Calculated properties

a vacancy on the Si site near the SiO2-on-4H-SiC(1-100) interface (4H-SiC region, 5.6 Å from interface no. 2, 4 C in the site's first coordination shell) was studied in HSE06 (remark: one site in one model; a metastable level; the defect moves or rebonds away from this site; this method missed its lab check), where its vertical level above valence band of 4H-SiC (charge +1 to 0) equals 2.62 eV, its relaxation energy after the vertical transition (charge +1 to 0) equals 0.54 eV, its vertical level above valence band of 4H-SiC (charge 0 to +1) equals 1.51 eV, its relaxation energy after the vertical transition (charge 0 to +1) equals 0.57 eV and its mass-weighted displacement ΔQ between the charge states (+1/0) equals 2.0 amu^½ Å.

Within HSE06, an extra carbon atom in an interstitial position near the Al2O3/SiC(0001) boundary (4H polytype) (1.0 Å into the amorphous Al2O3 from interface 1, the Si face, (0001), of 4H-SiC against Al2O3, bonded to 1 O + 1 Si at charge +2, bonded to 1 Al + 1 H + 1 O + 1 Si at charge -2) (remark: one site in one model; includes a wider rearrangement of the stack; the defect moves or rebonds away from this site; this method missed its lab check; includes rebonding) is found to have a vertical level above valence band of 4H-SiC (charge 0 to -1) of 3.48 eV, a relaxation energy after the vertical transition (charge 0 to -1) of 1.38 eV, a vertical level above valence band of 4H-SiC (charge -1 to 0) of 0.74 eV, a relaxation energy after the vertical transition (charge -1 to 0) of 1.36 eV and a mass-weighted displacement ΔQ between the charge states (0/-1) of 13.7 amu^½ Å.